[ωB97X-D3(BJ)] gaseous MoCl5(NiPr2), name: pentachloro(diisopropylamido)molybdenum: largest Cl–Mo–N bond angle = 180 degrees